{"formula": "orthorhombic zirconium silicide ZrSi2", "sg": "Cmcm", "case": "Al impurity, chemical potentials bounded by the elemental phases or spontaneous vacancy formation, competing compounds not considered", "xc": "PBEsol on r2SCAN geometries", "remark": "not checked against measurements", "equilibrium activation energy for diffusion by the interstitial mechanism, relative to its most stable site (Zr-rich limit) [eV]": 5.08, "equilibrium activation energy for diffusion by the interstitial mechanism, relative to its most stable site (Si-rich limit) [eV]": 3.95}
{"formula": "α-cristobalite SiO2(101) slab terminated by 4.9 single Si–OH groups per nm² of surface", "case": "etch step (*O)Si(CH3)3 + HF(g) + H2O(g) → *OH + H2O(g) + SiF(CH3)3(g) (HF breaking the last Si-O back bond, with H2O as the proton's relay), A_cell = 1.63 nm²", "xc": "r2SCAN+rVV10", "remark": "charges from the smooth valence density", "Bader charge on the reacting Si in the TS [e]": 2.91, "Bader charge on the reacting F in the TS [e]": -0.84}
{"formula": "amorphous Ga-Zn oxide (Ga:Zn = 1:5)", "case": "Ga atom (bonded to 4 O at 1.83 to 1.87 Å), defect-free, quenched sample 5", "xc": "r2SCAN with semicore states", "remark": "such values missed their lab check; a learned potential made the glass", "⁷¹Ga NMR quadrupolar coupling parameter C_Q [MHz]": -10.6}
{"formula": "clean GaAs(110) slab", "case": "O atom (bonded to Ga and As of the surface) of adsorbed atomic O, coverage = 0.74/nm2", "xc": "PBEsol ΔSCF on r2SCAN+rVV10 geometries", "remark": "not checked against measurements; a bond of the surface opens", "ΔE_B(O 1s) relative to O bound to 2 H in H2O(g) [eV]": -4.98}
{"formula": "non-polar orthorhombic (Pbcn) HfO2 with Ba on 6.25% of the cation sites and compensating vacancies on 3.12% of the O sites", "case": "clamped to the polar phase's (111) plane at +2% biaxial strain, in its own lowest orientation, one quasi-random Hf30Ba2O62 cell", "xc": "r2SCAN+rVV10", "remark": "not checked against measurements", "smallest of the three pseudocubic lattice parameters [angstrom]": 5.055, "intermediate edge length of the pseudocubic cell [angstrom]": 5.233, "largest pseudocubic lattice parameter [angstrom]": 5.455}
{"formula": "amorphous In-Zn oxide (In:Zn = 2:1)", "case": "O atom (bonded to 1 In and 3 Zn; 2.92 Å from the defect) at an O vacancy holding two H (charge +2; as one H on metal and a hydroxyl; the missing O was bonded to 2 In and 2 Zn; nearest metals Zn at 2.2 Å, In at 2.2 Å, Zn at 2.3 Å, In at 2.6 Å and In at 2.9 Å)", "xc": "HSE06 on r2SCAN geometries", "remark": "such values missed their lab check; a learned potential made the glass; includes a lasting rearrangement of the glass", "¹⁷O quadrupolar coupling constant C_Q [MHz]": 4.05}
{"formula": "(110) face of bare niobium", "case": "ordered monolayer of the phosphonic acid C18H39O3P (R-PO(OH)2 → RPO3H* + ½ H2, R = octadecyl), 5.21 molecules/nm², 2 per cell", "xc": "optB88-vdW on rev-vdW-DF2 geometries", "remark": "this kind of calculation missed its lab check; such changes were mostly too negative; noisy by about 0.05 eV", "work function shift ΔΦ on coating [eV]": -2.37}
{"formula": "orthorhombic intermetallic Ag3Sn", "sg": "Pmmn", "case": "D0a, cell axes b < c < a, (010) plane sheared toward [001], stress-free in all other components", "xc": "r2SCAN meta-GGA", "relative volume change at 12.2% shear strain [%]": 0.6, "relative volume change at 14% shear strain [%]": 0.7}
{"formula": "Pd_1 on Pt(111)", "xc": "r2SCAN+rVV10", "remark": "this method missed its lab check on barriers; the program warned about an electronic state", "hopping barrier along the easiest diffusion direction [eV]": 0.255}
{"formula": "a-Si:H with 10 at.% H (H12Si108 model)", "case": "reaction Si-Si + CH3OH → Si-OCH3 + H-Si of one molecule with one Si-Si bond, at one 2.36 Å bond picked as typical, with the attacked Si bonded to 4 Si, and the leaving Si to 4 Si at angles of 88°, 102° and 111° to the bond, at the transition state", "xc": "r2SCAN+rVV10", "remark": "a learned potential made the glass; the highest of 3 saddles", "imag. freq. (rest of host fixed) [1/cm]": 1065, "attacked silicon to leaving silicon distance [angstrom]": 2.37, "r(Si_attacked–O_molecule) [angstrom]": 2.01, "O(molecule)–H(transferred) distance [angstrom]": 1.49, "separation between the departing silicon and the hydrogen being transferred [angstrom]": 1.71}
{"formula": "amorphous In-Ga-O with In:Ga = 3:1", "case": "metal with a share of the trapped electrons at interstitial H (charge -1; with two electrons trapped on metals)", "xc": "r2SCAN ΔSCF", "remark": "not checked against measurements; a learned potential made the glass; some sites may ionize in a larger cell; some sites aren't minima in HSE06; some sites include a lasting rearrangement of the glass; most sites are probably less stable than at charge +1", "site-to-site variation (1σ) in the Ga 2p core-level shift across the 8 sites where the atom in question is Ga [eV]": 0.25}
{"formula": "hafnium zirconium oxide HfZrO4", "sg": "Pc", "case": "Rh_Hf, total magnetization (μB): 0 for q = -3, 1 for q = -4, metastable minimum for q = -3", "xc": "r2SCAN meta-GGA", "remark": "it has rearranged away from the named sites; one charge is never the lowest (negative U); the host also self-traps holes; such barriers missed their lab check, and real ones can be far lower", "classical hole capture barrier at charge -4 from the configuration coordinate diagram [eV]": 2.45}
{"formula": "rhombohedral Bi2Te3", "sg": "R-3m", "case": "Ni on Bi's site", "xc": "r2SCAN+rVV10", "nickel Bader net charge at a total defect charge of +1 [e]": 0.26, "nickel Bader net charge at a total defect charge of 0 [e]": 0.37, "nickel Bader net charge at a total defect charge of -1 [e]": 0.50}
{"formula": "ZnF2(110) with one added ZnF2 unit", "case": "added Zn atom (originally bonded to 5 F) carrying 2 OCH3 (the surface has 2 F fewer), 1.65 nm² cell", "xc": "r2SCAN+rVV10", "Bader charge on Zn [e]": 1.40, "summed ligand Bader charge [e]": -1.23, "displacement of the Zn atom toward the vacuum [angstrom]": 0.01, "shortest Zn–surface bond length [angstrom]": 1.94, "residual coordination number of the Zn atom to the surface": 3}
{"formula": "single Pd adatom at an A step (with a square microfacet) of Ni(111)", "xc": "transition-state theory on r2SCAN+rVV10 with RPBE's prefactor", "remark": "this method missed its lab check on barriers; the prefactor is assumed, and may be tenfold off", "push-out rate per path for descending the step at 25 °C [s⁻¹]": 310000, "push-out rate per path for descending the step at 100 °C [s⁻¹]": 6.8e+06, "push-out rate per path for descending the step at 250 °C [s⁻¹]": 2.3e+08, "push-out rate per path for descending the step at 400 °C [s⁻¹]": 1.6e+09}
{"formula": "fluorinated monoclinic HfO2(-111), with 18.3 F per nm²", "case": "ligand transfer F* + SiFCl3 → Cl* + SiF2Cl2, which hands Cl to a top Hf atom (originally bonded to 5 F and 3 O), 1.31 nm² cell", "xc": "HSE06-D3(BJ)//r2SCAN+rVV10", "remark": "r2SCAN+rVV10 missed its lab check on barriers; the barrier may be largely the molecule's release from another site; the starting site has a lower form; the surface is metastable, as it has a lower form", "E(TS) − E(adsorbed state) [eV]": 1.16, "transition-state energy vs. reactants at infinite separation [eV]": 0.51, "energy barrier of the back reaction from the adsorbed products [eV]": 0.72}
{"formula": "unpassivated Si0.5Ge0.5(100), p(2×2) buckled-dimer reconstruction", "case": "etch step (*Ge)2(*SiF)GeF → (*Ge)2GeF2 + *Si (F moving from its neighbour; once the site has reacted with 1 F2), A_cell = 1.22 nm²", "xc": "rev-vdW-DF2//r2SCAN+rVV10", "remark": "not checked against measurements; one random arrangement of the alloy", "reaction energy [eV]": 2.13, "reaction energy (to the product, at the best site found) [eV]": 2.11}
{"formula": "GeS2 in the amorphous state", "case": "reaction Ge-S + HBr → Ge-Br + H-S of one molecule with one Ge-S bond, a single 2.14 Å bond, picked for its low product energy, between the attacked Ge (bound to 3 S) and the leaving S (bound to 2 Ge, bond angle 104°)", "xc": "r2SCAN+rVV10", "remark": "this method missed its lab check on reaction energies; a learned potential made the glass; the molecule splits at another bond first; the attacked bond doesn't fully break", "energy of the product minus that of the free molecule plus the empty glass [eV]": -1.09}
{"formula": "bare Mo(110)", "case": "band of the rock of CH2 bonded to C and three Mo (one mode per cell) at the reacting site after the step ZnEt2 → ZnEt* + Et*, 1.1 nm² cell", "xc": "DFT (PBEsol)", "remark": "such values missed their lab check in r2SCAN+rVV10; the product may have lower forms", "ω_harm [1/cm]": 648}
{"formula": "aqueous conversion of [MoO(SO4)(OH)(H2O)3] (distorted octahedral, doublet, ligand bound by 1 sulfuryl O) to [MoO(SO4)(OH)(H2O)2] (octahedral, doublet, ligand bound by 2 sulfuryl O)", "case": "balanced by liquid water; ligand, in any protonation state: sulfate", "xc": "LC-ωPBE-D3(BJ)/SMD//B3LYP-D4 with no outer waters", "remark": "not checked against measurements", "standard Gibbs free energy change at 25 °C [kJ mol⁻¹]": 6.0}
{"formula": "reaction ScCp2Cl* → ScCpCl* + (Cp)* on Al/Sc-terminated Al3Sc(111) precovered with 2.5 (Cp) per nm²", "case": "slab cell with a surface area of 2.03 nm²", "xc": "harmonic transition-state theory on optB88-vdW//rev-vdW-DF2", "remark": "the same calculation in rev-vdW-DF2 missed its lab check on clean surfaces' barriers; an adsorbed state may be short-lived; the path may rise further; a lower path may have been missed; only an estimate, as no saddle converged; may be too fast, as any rise to the separated fragments isn't counted; DFT didn't follow the whole path", "log10(k_f/s⁻¹) at 200 °C": -0.4, "log10(k_f/s⁻¹) at 300 °C": 2.0, "log10(k_f/s⁻¹) at 400 °C": 3.7}
{"formula": "the reaction CCCH2CHC(O)O* + O* → CCCH2CC(O)O* + OH* on Ir(100)", "xc": "rev-vdW-DF2", "remark": "this method missed its lab check", "energy barrier measured from the isolated adsorbed reactants [eV]": 1.25}
{"formula": "single nickel adatom at a close-packed step of Cu(100)", "xc": "transition-state theory on r2SCAN+rVV10", "remark": "this method missed its lab check on barriers", "step-edge diffusion hop rate per path along the lower side of the step at 25 °C [s⁻¹]": 410000, "step-edge diffusion hop rate per path along the lower side of the step at 100 °C [s⁻¹]": 1.1e+07, "step-edge diffusion hop rate per path along the lower side of the step at 250 °C [s⁻¹]": 4.7e+08, "step-edge diffusion hop rate per path along the lower side of the step at 400 °C [s⁻¹]": 3.8e+09}
{"formula": "cubic C", "sg": "Fd-3m", "case": "Be_C-O_C pair, total spin moment of 1 μB in the +1 charge state and 0 μB in the 0 charge state", "xc": "HSE06 hybrid DFT", "generalized coordinate change ΔQ, charge states +1/0 [amu^½ Å]": 0.46, "largest atom displacement on changing charge state, +1/0 [angstrom]": 0.09}
{"formula": "W replacing Ni at the coincidence-site interface joining the (110) face of NiAl to a graphene bilayer", "case": "1 solute per 1.04 nm², 9:20 surface-cell coincidence, twist 30°, graphene strain 0.8% and -1.2%", "xc": "r2SCAN+rVV10", "remark": "not checked against measurements; an idealized interface, with no sites tried inside the graphene", "surface segregation energy of a substitutional solute from bulk NiAl onto the NiAl fracture surface (< 0 when bound) [eV]": -0.08}
{"formula": "bixbyite In2O3", "sg": "Ia-3", "case": "Mg on In's site next to Sn on In's site, charge +1, spin 1/2, on the In site with 6 O at a mean 2.18 Å and the In site with 6 O at a mean 2.19 Å, about C1 symmetry, nucleus: In with 5 O at 2.09 to 2.19 Å, 2.6 Å from the atom with the most spin", "xc": "HSE06 hybrid DFT", "remark": "the isotropic part lacks core polarization", "isotropic hyperfine coupling constant a_iso for ¹¹⁵In [MHz]": -185, "axial component of the ¹¹⁵In hyperfine tensor, (A∥ − a_iso)/2 [MHz]": 1.18}
{"formula": "non-crystalline In–Ga–Zn oxide with [In]:[Ga]:[Zn] = 2:1:3", "case": "In atom (neighbours O at 2.07, 2.14, 2.14, 2.20, 2.23 and 2.62 Å; nearest metal Zn at 2.86 Å; 2.53 Å from the defect) at interstitial H (charge +1; as a hydroxyl; nearest metals Zn at 2.4 Å, In at 2.5 Å, Zn at 2.7 Å, In at 2.7 Å and Ga at 3.0 Å)", "xc": "r2SCAN meta-GGA", "remark": "not checked against measurements; a learned potential made the glass; includes a lasting rearrangement of the glass; without the cell's charged background, about 0.2 eV higher per unit of positive charge; with the core hole its sign may differ", "ΔE_B(In 1s, initial state) with respect to the pristine-film In average [eV]": 0.18, "initial-state In 1s core-level shift (CLS) from the same atom's binding energy in the pristine structure [eV]": 0.23}
{"formula": "initially bare β-Si3N4(10-10), after adsorbing 4.5 H per nm²", "case": "1.32 nm² cell", "xc": "HSE06//r2SCAN+rVV10", "remark": "a rebuilt layer, which a real surface needn't reach", "VBM of the upper half of the slab vs. vacuum [eV]": -5.80, "vacuum-referenced CBM projected on the upper half of the slab [eV]": -1.88}
{"formula": "rhombohedral AlLaO3", "case": "Ga_i, at the global minimum of its migration energy profile", "xc": "r2SCAN meta-GGA", "remark": "rough, as the host's stress is far from linear; a rival form or path lies close; not checked against measurements", "ΔV_rel (q = +1, E_F = E_V) [Å3]": 22.8, "defect relaxation volume in charge state +1 at E_F = E_CBM [Å3]": 21.9}
{"formula": "gaseous Rh(iPr-amd)", "case": "name: (N,N'-diisopropylacetamidinato)rhodium", "xc": "binary-encounter-Bethe (BEB) theory on Hartree-Fock orbitals with an ωB97M-V threshold", "remark": "not checked against measurements; a ground state's spin is unsure; spin-contaminated", "total cross section for ionization by electron impact at 8 eV [Å²]": 0.459, "total cross section for ionization by electron impact at 10 eV [Å²]": 1.39, "total cross section for ionization by electron impact at 12 eV [Å²]": 2.63, "total cross section for ionization by electron impact at 15 eV [Å²]": 5.51}
{"formula": "HF attack on a Si(OH)2F-OSiH3 cluster representing SiO2 with Si–O bond rupture in aqueous medium", "case": "explicit solvation by 6 further H2O, 1 mol dm⁻³ etchant, by an associative mechanism", "xc": "ωB97M-V/SMD//B3LYP-D4", "remark": "this method missed its lab check", "ΔE_el(separated reactants → product complex) [kJ mol⁻¹]": -56.3}
{"formula": "WC", "sg": "P-6m2", "case": "Os migration by the vacancy mechanism, on W's site, paired with a vacancy of W", "xc": "r2SCAN meta-GGA", "q_Bader(Os) at the transition state [e]": 0.64, "magnetic moment of Os at the transition state [μB]": 0, "transition-state relaxation volume [Å3]": -0.9, "closest Os-C contact in the saddle-point configuration [angstrom]": 2.13}